Computed values

With strained cells' levels (r²SCAN, without spin-orbit coupling), we obtain for chalcopyrite BeSiAs2 (I-42d, tetragonal) an electron deformation potential of 2.7 eV.
With DFT-r2SCAN, we obtain for Nb2SnC MAX phase (P6_3/mmc, hexagonal) a smallest unscreened plasma frequency for any polarisation direction of 3.80 eV, a largest principal plasma frequency of 6.08 eV, a Drude plasma frequency for E ∥ a of 6.08 eV, a plasma frequency along the b axis of 6.08 eV, a c-axis plasma frequency of 3.80 eV and an rms Fermi velocity of 6.66 10⁵ m/s.
With DFT-HSE06, we obtain for Hf3SnO8 (P2, monoclinic) (temperature: 300) a HSE06 lattice thermal conductivity κ_lat in the c direction at room temperature from the phonon Boltzmann equation of 13.61 W/m-K.
With DFT-HSE06, we obtain for Ca6MnO8 (Fm-3m, cubic) a frequency of the highest optical mode at Γ calculated with the HSE06 hybrid functional, neglecting LO–TO splitting of 542 cm⁻¹, a band strength A of the most intense infrared absorption with the HSE06 hybrid functional of 2573 km/mol per formula unit, a volume-normalized sum of all IR mode intensities calculated with HSE06 of 49.59 km/mol per Å³ and a HSE06-calculated ratio of the strongest infrared line's strength to the summed strength of all lines of 25 %.
Calculations on Ti10Ga3As3 (P-62m, hexagonal) with DFT-r2SCAN yield a compression modulus of 137 GPa.
Calculations on CaAgVO4 (Pnma, orthorhombic) with DFT-HSE06 yield a theoretical minimum direct energy gap of 3.94 eV.
Calculations on AcPd2Si2 (C2/c, monoclinic) with isotropic Eliashberg theory in PBEsol yield a Tc (isotropic Migdal–Eliashberg) of 0.8 K.
With r²SCAN+U, we obtain for BaMnV2O8 (C2/c, monoclinic) a volumetric mass density of 3.98 g/cm³ and an energy relative to competing phases of -3 meV atom⁻¹.